Simulation summary

Task: estimate the r2SCAN+rVV10 result for a lone Co atom adsorbed on Cu(111) with both in-plane lattice constants expanded by 1.5% (remark: this method missed its lab check on metal adatoms).
Answer: adsorption energy relative to the free atom (negative = bound) -3.147 eV

Q: What does DFT (PBEsol) give for a lone Ir atom adsorbed on Ru(0001) with both in-plane lattice constants expanded by 1.5% (remark: the same calculation in r2SCAN+rVV10 missed its lab check on metal adatoms)?
A: The adsorption energy relative to the free atom (negative = bound) is -7.054 eV.